First-principles data

(110) surface of cubic (Fm-3m) HfO2, bare, lowest termination found by r2SCAN+rVV10 (remark: not checked against measurements; keeps its phase only while its symmetry is held) => surface energy 1.90 J/m²